crystal, system, functional, remark, ΔBE(In 3d) relative to the In mean in the defect-free film [eV]
amorphous InGaO_x (In/Ga = 3/1), "In atom (neighbours O at 2.04, 2.09, 2.13, 2.19 and 2.37 Å; nearest metal In at 3.24 Å; 2.88 Å from the defect) at interstitial H (charge +1; as a hydroxyl; nearest metals In at 2.5 Å, In at 2.7 Å, In at 2.7 Å, In at 2.9 Å and In at 3.2 Å)", r2SCAN ΔSCF, "not checked against measurements; a learned potential made the glass; without the cell's charged background, about 0.2 eV higher per unit of positive charge", 0.29
am-In₂O₃, "In atom (neighbours O at 2.09, 2.13, 2.14, 2.16, 2.28 and 2.60 Å; nearest metal In at 3.23 Å), defect-free, quenched sample 4", r2SCAN ΔSCF, not checked against measurements; a learned potential made the glass, 0.13